First-principles data

According to rev-vdW-DF2, interstitial fluorine just below the aluminum-terminated (100) surface of RuAl (least tightly bound of 7 adsorbed F per cell (9.8 per nm²), incorporated at its most favorable site up to 2.15 Å into the slab, with the others kept on the surface) (remark: this method missed its lab check on pure metals) has an energy relative to the F adatom of 2.48 eV.